Crystal; Space group; Case; Method; Remark; Result
CH3CH2OH* → CH3CHOH* + H* on Ru(0001) precovered with 2.9 CH2CHCH2/nm²; -; A = 1.02 nm²; optB88-vdW//rev-vdW-DF2; the same calculation in rev-vdW-DF2 missed its lab check on clean surfaces' barriers; "activation energy from the adsorbed reactant 0.94 eV; Ea,rev (from separately adsorbed products) 0.98 eV"
shorted parallel-plate capacitor made of (0001)-oriented WZ Al0.86B0.14N and (111)-oriented, vanadium-terminated VN electrodes; -; film 8 cation layers thick, zigzag-chain ordering of the rarer cation, NaCl-type VN coherently strained to the film, monodomain, layers numbered from the interface at the tail of P; r2SCAN+rVV10; "not checked against measurements; an interface reacted"; "average cation charge from Bader analysis in cation layer 1 2.36 e; average cation charge from Bader analysis in cation layer 2 2.37 e; average cation charge from Bader analysis in cation layer 3 2.37 e; average cation charge from Bader analysis in cation layer 4 2.37 e; average cation charge from Bader analysis in cation layer 5 2.37 e; average cation charge from Bader analysis in cation layer 6 2.37 e"
a free-standing (001) film of 6 cation layers cut from β (C2/m) Ga2O3; -; indexed on a 12.2 × 3.0 × 5.8 Å cell, 2×1 cell, with 2 × (O replaced by NH) on each face per 37 Å² cell; r2SCAN+rVV10; not checked against measurements; "interlayer relaxation between cation layers 1 and 2 relative to the bulk (numbered from the surface, averaged over both faces) 0.9 %; interlayer relaxation between cation layers 2 and 3 relative to the bulk (numbered from the surface, averaged over both faces) -0.6 %; interlayer relaxation between cation layers 3 and 4 relative to the bulk (numbered from the surface, averaged over both faces) -0.3 %"
diffusion of interstitial Rh along the Σ3(112)[1-10] symmetric tilt grain boundary of RhAl with the CsCl structure; -; -; PBEsol; not checked against measurements; ΔE_seg (reference: same defect in bulk RhAl, negative = segregation favored) -2.24 eV
the gas-phase protolysis Hf(CH3O)(OH)3 + H2O → Hf(OH)4 + CH3OH; -; -; transition-state theory with Eckart tunneling on PW6B95-D3(BJ)//ωB97X-D3(BJ); "the same calculation in ωB97M-V missed its lab check on rates; overstated, as the saddle lies below the reactants"; "log10 of the bimolecular rate constant in cm³/(molecule·s) at 100 °C (high-pressure limit) -14.7; log10 of the bimolecular rate constant in cm³/(molecule·s) at 200 °C (high-pressure limit) -14.6; log10 of the bimolecular rate constant in cm³/(molecule·s) at 300 °C (high-pressure limit) -14.5; log10 of the bimolecular rate constant in cm³/(molecule·s) at 400 °C (high-pressure limit) -14.4"
GaN(0001) with 5.7 × 10¹⁴ HF/cm² adsorbed on an initial termination of 75% Ga–OH and 25% Ga–H2O; -; removal of one surface atom as NH3(g), cell area 1.05 nm²; rev-vdW-DF2//r2SCAN+rVV10; "not checked against measurements; a rebuilt layer, which a real surface needn't reach; an upper bound; the polar slab has an unscreened field; the starting surface has a lower form"; E_removal (easiest site found, any ligands from the surface) 1.25 eV
thermal ALD of MoSi2 films on a (10-11)-oriented, Si-terminated hexagonal MoSi2 substrate by successive exposures to MoO2Br2 and SiH3Cl; -; doses: 10 Pa for 2 s then 100 Pa for 10 s, with 5 s purges; a mean-field microkinetic model on rev-vdW-DF2 (worse than guessing on published processes); "this model missed its lab check; some by-products' volatility is assumed; saturation is unsure, as dense layers rebuild the surface; no growth of MoSi2, with solid SiO2 favoured; that may be false, as this functional puts deposition too far uphill"; "net Mo GPC at 100 °C 0.00 atoms/nm²; net Si GPC at 100 °C 0.00 atoms/nm²; net Mo GPC at 300 °C 0.00 atoms/nm²; net Si GPC at 300 °C 0.00 atoms/nm²; net Mo GPC at 400 °C 0.00 atoms/nm²; net Si GPC at 400 °C 0.00 atoms/nm²"
cubic zinc monosulfide; -; pair made of a S-site vacancy and Na at the Zn position (VS–NaZn), lowest-energy configuration for each charge state; HSE06; not checked against measurements; "charge-state -1 relaxation volume, Fermi level pinned to the valence band edge -13.8 Å³; relaxation volume at charge -1, Fermi level at the bottom of the conduction band -23.9 Å³; strain derivative of the defect formation energy, dE_f/dε, for biaxial tension in the (001) plane, q = -1, EF at the VBM 53 meV/%; rate of change of the formation energy with uniaxial-stress tensile strain along [110], q = -1, Fermi energy at the valence band edge, lowest value over orientations 7 meV/%; maximum strain derivative of the defect formation energy over orientations, uniaxial tension along [110], charge state -1, Fermi level at the VBM 47 meV/%"
cubic indium monophosphide; F-43m, No. 216; pair made of a P-on-In antisite and C at the P position (PIn–CP), charge +1, atom: In with 1 C at 2.36 Å and 3 P at 2.57 to 2.63 Å, 2.4 Å from the defect; r2SCAN ΔSCF; "such values missed their lab check, which had only other elements; one k-point can split like atoms by about 0.3 eV"; "ΔBE(In 3d) vs. defect-free bulk 0.30 eV; initial-state term of ΔEB(In 3d) (defective minus perfect crystal) 0.29 eV; ΔEB(In 3d) due to final-state effects (vs. the pristine host) 0.01 eV"
isolated slab with 7 metal-atom layers built from bulk non-polar Pbcn ZrO2 in the (011) orientation; -; indices based on a 5.0 × 5.6 × 5.2 Å unit cell, bare surfaces; r2SCAN+rVV10; "not checked against measurements; the Pbcn crystal isn't quite a minimum; it may have no barrier to the lower form; only metastable; the k-mesh can miss a band edge"; electron affinity from the bulk CBM, averaged over both surfaces 1.37 eV
wurtzite aluminium nitride; -; pair made of an Al-site vacancy and Ga at the Al position (VAl–GaAl), charge 0, spin 3/2, about Cs symmetry, nucleus: Al with 4 N at 1.86 to 1.89 Å, 3.76 Å from the atom with the most spin, mean of 2 alike; r2SCAN on HSE06 geometries; -; "e²qQ/h of ²⁷Al -2.57 MHz; net unpaired spin inside the atomic Voronoi polyhedron -0.001 electrons"
ordered Ga0.875Al0.125As; F-43m, No. 216; Re at the Al position (ReAl), ordered phase of the alloy; DD-RSH-CAM; -; "shortest Re–As bond length, q = +1 2.40 Å; Re displacement from the ideal lattice site, charge state +1 0.03 Å; shortest Re–As bond length, q = 0 2.39 Å; Re displacement from the ideal lattice site, charge state 0 0.00 Å; shortest Re–As bond length, q = -1 2.38 Å; Re displacement from the ideal lattice site, charge state -1 0.11 Å"